Calculated properties

A Ga atom (neighbours O at 1.84, 1.85, 1.85 and 1.89 Å; nearest metal Ga at 3.06 Å; 4.18 Å from the defect) at an O vacancy (charge +1; the missing O was bonded to 1 In, 1 Ga and 2 Zn; nearest metals Ga at 1.8 Å, Zn at 2.1 Å, In at 2.3 Å, Zn at 2.7 Å and Ga at 3.5 Å) in amorphous InGaZnO₄ generated with a cooling rate of 270 K/ps was studied in DFT-r2SCAN (remark: not checked against measurements; a learned potential made the glass; it may ionize in a larger cell; this method's Ga and In couplings were 30 to 70% too small in two measured radicals; the isotropic part lacks core polarization; this form is never the stable one in HSE06), where its A_iso(⁶⁹Ga) equals 80.2 MHz, its ⁶⁹Ga hyperfine tensor eigenvalue closest to zero equals 76.1 MHz, its intermediate-magnitude principal value of the ⁶⁹Ga hyperfine tensor equals 76.5 MHz and its ⁶⁹Ga hyperfine coupling A_zz (largest-magnitude principal value) equals 88.2 MHz. Within LC-ωPBE-D3(BJ)/SMD//B3LYP-D4, the aqueous cleavage of the Si-O bond of Si(OH)3-OH by H2O2 (keeping its O-O bond) (3 additional explicit H₂O, etchant at 1 mol L⁻¹, associative reaction path) (remark: this method missed its lab check; the change with temperature is unreliable) is found to have a log10 of the Eyring rate constant per bond (s⁻¹) at 80 °C and 1 M etchant of -0.4. The reaction SiH4(g) → SiH3* + H* (dissociative adsorption) at the two atoms of one dimer (bare Si and bare Si) on clean Si₀.₇₅Ge₀.₂₅(001)-(2×1) (2.41 nm² supercell) was studied in r²SCAN+rVV10 (remark: not checked against measurements; one random arrangement of the alloy), where its ΔE_ads before reaction (negative if bound) equals -0.42 eV and its reaction energy with the separated reactants as the zero of energy, to the product equals -2.22 eV. [Ni(NO₃)₃(H₂O)₃]⁻(aq) (octahedral, triplet, ligand bound by 3 O; ligand, in any protonation state: nitrate) was studied in B3LYP-D4/C-PCM with 12 explicit outer waters, where its mean nickel–ligand oxygen bond length equals 2.111 angstrom, its mean Ni–O(water) bond distance equals 2.066 angstrom, its number of H-bonds donated by the solute to the outer waters equals 3 and its H-bond count with outer waters (solute as acceptor) equals 7. Within DFT-r2SCAN, an O atom (bonded to 3 In and 1 Ga at 1.84 to 2.56 Å) in amorphous 4:2:3 indium-gallium-zinc oxide (defect-free quenched configuration #2) (remark: such values missed their lab check; a learned potential made the glass) is found to have a ¹⁷O quadrupolar coupling constant C_Q of -3.80 MHz and an asymmetry parameter η of the electric field gradient tensor of 0.47. Within rev-vdW-DF2, SiICH2CHCH2 adsorbed on Co/Si-terminated CoSi2(110) (remark: the surface itself rearranges) is found to have a Bader charge on the adsorbate (net) of -1.01 e, a ΔWF on adsorption, 1.21 nm² per adsorbate of -0.21 eV and a maximum harmonic vibrational wavenumber of the adsorbate of 2975 cm^-1. the dissociation of adsorbed N₂H₄ into adsorbed NH₂NH and H on W(110) was studied in RPBE//rev-vdW-DF2 (remark: not checked against measurements), where its ΔE_rxn (species adsorbed separately) equals -1.22 eV. Within DFT-PBEsol, the band of the scissor of CH2 bonded to C and S (one mode per cell) at the reacting site after the step OH* + EtSH → SEt* + H2O on hydroxylated (1̄11) surface of monoclinic HfO₂ with 2.3 terminal OH/nm² and 2.3 bridging OH/nm² (1.3 nm² surface cell) (remark: not checked against measurements; the product may have lower forms; rough, from few k-points) is found to have an I_IR per cell (in-plane, x + y) of 9.2 km/mol. Within r²SCAN+rVV10//rev-vdW-DF2, F adlayer on the Mo(321) surface (supercell area of 1.11 nm²) (remark: the surface itself rearranges; may be too high, as it was run without spin; may be far too high, as forms that rebuild the surface were set aside) is found to have a mean formation energy per adsorbate at 23.4 per nm², against F₂(g) of -3.69 eV. A surface C atom (bonded to 2 H and Si, and to C of the adsorbate; 0.3 Å below the adsorbate-free surface's top heavy atom) beside reacted CF2 (turned into CHF2 (with H from the slab, on C)) on silylated SiO₂ (α-cristobalite, (101) face) with 2.4 –OSi(CH₃)₃ and 2.4 residual OH per nm² (at a coverage of 0.61/nm²) was studied in r²SCAN+rVV10 (remark: one of several forms of this termination; other products may be lower), where its bonded C–H distance equals 1.09 angstrom, its bonded C–Si distance equals 1.89 angstrom and its bond distance r(C–C) to the adsorbate equals 1.50 angstrom. A vacancy on the oxygen sublattice neighboring fluorine at the oxygen position (V(O)–F(O)) in corundum (Al₂O₃) (charge -1, atom: O with 3 Al at 1.79 to 1.85 Å, 2.6 Å from the defect) was studied in r²SCAN ΔSCF (remark: such values missed their lab check), where its O 1s core-electron binding energy shift (ΔCEBE) relative to the pristine lattice equals -1.13 eV, its O 1s initial-state CLS vs. defect-free bulk equals -1.17 eV and its ΔE_B(O 1s) due to final-state effects (vs. the pristine host) equals 0.04 eV. splitting of RuH(PF₂)(PF₃)* into co-products RuH(PF₃)* and PF₂* on the (0001) face of ruthenium was studied in rev-vdW-DF2 (remark: the barrier may be too low, as DFT didn't follow the whole path; an earlier saddle may be higher), where its Ru-P bond length in the transition state (breaking bond) equals 3.16 angstrom, its rigid-slab imaginary frequency at the first-order saddle point, given as a positive number equals 22 cm^-1, its Bader charge on the adsorbate in the transition state (net) equals -0.34 e and its zero-point energy contribution to the forward activation barrier equals -0.03 eV. a Si3≡Si• dangling bond near the HfSiO₄/Si(001) interface (0.7 Å into the Si from interface 1, the upper (001) face of Si against HfSiO4, Fermi level at the VBM of Si, against H2 molecules) was studied in HISS (remark: one site in one model; not checked against measurements), where its E_f from the H-passivated site, q = +1 equals 0.98 eV, its E_f from the H-passivated site, q = 0 equals 1.22 eV and its E_f from the H-passivated site, q = -1 equals 2.51 eV. the gas-phase reaction As(NEt2)3 + H2O → As(NEt2)2(OH) + HNEt2 was studied in r²SCAN-D4//PBE0-D3(BJ) (remark: not checked against measurements; the barrier from the reactants' complex may be much higher), where its single-step enthalpy barrier at 298 K from separated reactants equals 51.2 kJ mol⁻¹. Silicon at the nitrogen position (Si(N)) in GaN (total magnetic moment 2 μB for q = +1 and 1 μB for q = 0) was studied in DFT-r2SCAN (remark: one charge is never the lowest (negative U); the same atoms are lower as another defect; this method missed its lab check), where its donor level (+1/0) above E_v equals 0.71 eV and its donor level (+1/0) below E_c equals 1.66 eV. In experiments on GaN (P63mc), the defect level below the conduction band is 0.02 eV (for Si, donor, activation energy, Hall effect). Within DFT-PBEsol, the gold interstitial (Auᵢ) in zinc-blende SiGe (ordered alloy, at the energy minimum of the migration path) (remark: a rival form or path lies close; not checked against measurements) is found to have a relaxation volume ΔV_rel of the -1 charge state, Fermi energy at the valence band edge of 17.2 Å3 and a relaxation volume in charge state -1 with the Fermi level at the conduction band minimum of 20.3 Å3. Within LAK with a full core hole on r²SCAN geometries, an O atom (of a hydroxyl; neighbours Zn at 2.03 Å (which has 4 O), Zn at 2.08 Å (4 O), In at 2.28 Å (6 O); H at 0.996 Å; 1.0 Å from the defect) at interstitial H (charge +1; as a hydroxyl; nearest metals Zn at 2.3 Å, Zn at 2.6 Å, In at 2.6 Å, In at 2.6 Å and Ga at 2.8 Å) in amorphous 5:1:3 indium-gallium-zinc oxide (remark: such values missed their lab check; a learned potential made the glass) is found to have a chemical shift of the O K absorption edge onset vs. the same atom with the defect absent of 2.38 eV and a defect-induced shift of the same atom's O K-edge absorption centroid of 1.19 eV. HCN(ads) on the mixed Si–Ti termination of C54-TiSi₂(131) (unit cell edges a < b < c) was studied in rev-vdW-DF2 (remark: the surface itself rearranges), where its shortest C–Si bond length between adsorbate and surface equals 1.86 angstrom, its shortest C–Ti bond length between adsorbate and surface equals 2.28 angstrom, its shortest N–Ti bond length between adsorbate and surface equals 1.87 angstrom, its carbon–hydrogen bond length in the adsorbate equals 1.10 angstrom and its carbon–nitrogen bond length in the adsorbate equals 1.33 angstrom. Within B3LYP-D4/C-PCM with 12 explicit outer waters, [Pb(C₆H₅O₇)(H₂O)₂]⁻(aq) (roughly square pyramidal, singlet, ligand bound by 1 alcohol OH and 2 carboxyl O, protonated at coordinated alcohol O; ligand, in any protonation state: citrate) is found to have an avg. d(Pb–O_carboxyl) of 2.484 angstrom, a mean bond length from Pb to the ligand's alcohol OH of 2.632 Å, a mean Pb–O(water) bond distance of 2.558 angstrom, a number of H-bonds donated by the solute to the outer waters of 4 and a H-bond count with outer waters (solute as acceptor) of 9. Within r²SCAN+rVV10, the band of the bend of NH bonded to three Al (2 modes per cell) at the reacting site after the step N2H4(g) → N2H3* + H* (at two bonded surface atoms (bare Al and bare N)) on clean AlN(10-10) (1.2 nm² surface cell) (remark: the product may have lower forms) is found to have an intensity-weighted ⟨ν̃_harm⟩ of 887 cm^-1 and a harmonic wavenumber after deuteration (H → D) of 725 cm^-1. the Cl⁻ + SbBr₂⁺ ion-pair channel of gas-phase SbClBr₂ under electron impact was studied in B2GP-PLYP-D3(BJ)//ωB97X-D3(BJ) (remark: not checked against measurements), where its 0 K thermochemical threshold energy equals 7.79 eV. Nitrogen at the oxygen position neighboring gallium at the zirconium position (N(O)–Ga(Zr)) in baddeleyite (ZrO₂) (charge +2, at a 3-fold site of O, C1 symmetry, local vibrational mode: the only one) was studied in PBEsol at r²SCAN's lattice (remark: its lab check passed, but had no case like this), where its harmonic vibrational frequency equals 981 cm^-1. Within PBE0-D3(BJ)//ωB97X-D3(BJ), the gas-phase oxygen transfer CoCp(CO) + N2O → CoOCp(CO) + N2 (remark: the same calculation in ωB97M-V missed its lab check on activation energies; part of the path wasn't followed, so the barrier may be higher) is found to have a relative enthalpy of the triplet transition state for step 2 of 2 at 298 K (separated reactants = 0) of 56.6 kJ mol⁻¹. A Zn atom (bonded to 4 O; 3.57 Å from the defect) at an O vacancy holding one H (charge +1; as H on metal; the missing O was bonded to 1 In, 1 Ga and 2 Zn; nearest metals Ga at 1.8 Å, Zn at 2.0 Å, In at 2.1 Å, Zn at 2.7 Å and Zn at 3.0 Å) in amorphous 5:1:6 indium-gallium-zinc oxide was studied in DFT-r2SCAN (remark: such values missed their lab check; a learned potential made the glass), where its zinc-67 quadrupolar coupling C_Q equals 8.4 MHz and its asymmetry parameter η of the electric field gradient tensor equals 0.58.